Simulation summary

## single iridium adatom at an A-type step, with its square microfacet, on Ag(111)
transition-state theory on RPBE with r²SCAN+rVV10's prefactor results
remark: the same calculation in r2SCAN+rVV10 missed its lab check on barriers; the adatom is metastable, as it's lower once it enters or rearranges the surface; the prefactor is assumed, and may be tenfold off; only a scale, as the barrier is under 3 kT
step-edge exchange rate per path for adatom descent at 25 °C: 3.1e+11 s⁻¹
step-edge exchange rate per path for adatom descent at 100 °C: 4.2e+11 s⁻¹
step-edge exchange rate per path for adatom descent at 250 °C: 5.9e+11 s⁻¹
step-edge exchange rate per path for adatom descent at 400 °C: 7.1e+11 s⁻¹

## single iron adatom at an A-type step, with its square microfacet, on Ru(0001)
transition-state theory on PBEsol results
remark: the same calculation in r2SCAN+rVV10 missed its lab check on barriers; the prefactor is assumed, and may be tenfold off
step-edge exchange rate per path for adatom descent at 25 °C: 49 s⁻¹
step-edge exchange rate per path for adatom descent at 100 °C: 7200 s⁻¹
step-edge exchange rate per path for adatom descent at 250 °C: 2.1e+06 s⁻¹
step-edge exchange rate per path for adatom descent at 400 °C: 5e+07 s⁻¹

## isolated Sb adatom at the B-type step (triangular microfacet) on Cu(111)
transition-state theory on r²SCAN+rVV10 results
remark: this method missed its lab check on barriers; the prefactor is assumed, and may be tenfold off; only a scale, as the barrier is under 3 kT
step-edge exchange rate per path for adatom descent at 25 °C: 7.1e+11 s⁻¹
step-edge exchange rate per path for adatom descent at 100 °C: 8.4e+11 s⁻¹
step-edge exchange rate per path for adatom descent at 250 °C: 1e+12 s⁻¹
step-edge exchange rate per path for adatom descent at 400 °C: 1.1e+12 s⁻¹

## single titanium adatom at an A-type step, with its square microfacet, on Ir(111)
transition-state theory on r²SCAN+rVV10 results
remark: this method missed its lab check on barriers; the prefactor is assumed, and may be tenfold off
step-edge exchange rate per path for adatom descent at 25 °C: 0.024 s⁻¹
step-edge exchange rate per path for adatom descent at 100 °C: 17 s⁻¹
step-edge exchange rate per path for adatom descent at 250 °C: 30000 s⁻¹
step-edge exchange rate per path for adatom descent at 400 °C: 1.9e+06 s⁻¹

## isolated Ir adatom at the B-type step (triangular microfacet) on Re(0001)
transition-state theory on r²SCAN+rVV10 results
remark: this method missed its lab check on barriers; the prefactor is assumed, and may be tenfold off
step-edge exchange rate per path for adatom descent at 25 °C: 3500 s⁻¹
step-edge exchange rate per path for adatom descent at 100 °C: 210000 s⁻¹
step-edge exchange rate per path for adatom descent at 250 °C: 2.3e+07 s⁻¹
step-edge exchange rate per path for adatom descent at 400 °C: 3.1e+08 s⁻¹

## a single Ru adatom at a close-packed step of Pd(100)
transition-state theory on r²SCAN+rVV10 with PBEsol's prefactor results
remark: this method missed its lab check on barriers; the adatom is metastable, as it's lower once it enters or rearranges the surface; the slab's magnetism may be an artefact; the prefactor is assumed, and may be tenfold off
step-edge exchange rate per path for adatom descent at 25 °C: 17000 s⁻¹
step-edge exchange rate per path for adatom descent at 100 °C: 770000 s⁻¹
step-edge exchange rate per path for adatom descent at 250 °C: 6.1e+07 s⁻¹
step-edge exchange rate per path for adatom descent at 400 °C: 6.9e+08 s⁻¹

## a single Ti adatom at a close-packed step of Ta(110)
transition-state theory on RPBE with PBEsol's prefactor results
remark: the same calculation in r2SCAN+rVV10 missed its lab check on barriers; functionals disagree on its spin; the prefactor is assumed, and may be tenfold off
step-edge exchange rate per path for adatom descent at 25 °C: 370 s⁻¹
step-edge exchange rate per path for adatom descent at 100 °C: 34000 s⁻¹
step-edge exchange rate per path for adatom descent at 250 °C: 6.1e+06 s⁻¹
step-edge exchange rate per path for adatom descent at 400 °C: 1.1e+08 s⁻¹

## single copper adatom at an A-type step, with its square microfacet, on Au(111)
transition-state theory on r²SCAN+rVV10 results
remark: this method missed its lab check on barriers; the prefactor is assumed, and may be tenfold off; only a scale, as the barrier is under 3 kT
step-edge exchange rate per path for adatom descent at 250 °C: 1.2e+11 s⁻¹
step-edge exchange rate per path for adatom descent at 400 °C: 2.3e+11 s⁻¹

## a single Al adatom at a B step (with a triangular microfacet), with Mg in every second site of its edge, of Al(111)
transition-state theory on RPBE with r²SCAN+rVV10's prefactor results
remark: the same calculation in r2SCAN+rVV10 missed its lab check on barriers; the added element's arrangement is assumed; the prefactor is assumed, and may be tenfold off; only a scale, as the barrier is under 3 kT
step-edge exchange rate per path for adatom descent at 25 °C: 1.2e+12 s⁻¹
step-edge exchange rate per path for adatom descent at 100 °C: 1.4e+12 s⁻¹
step-edge exchange rate per path for adatom descent at 250 °C: 1.6e+12 s⁻¹
step-edge exchange rate per path for adatom descent at 400 °C: 1.7e+12 s⁻¹

## a single Sb adatom at an A step (with a square microfacet) of Zn(0001)
transition-state theory on RPBE with r²SCAN+rVV10's prefactor results
remark: the same calculation in r2SCAN+rVV10 missed its lab check on barriers
step-edge exchange rate per path for adatom descent at 25 °C: 8.4e+10 s⁻¹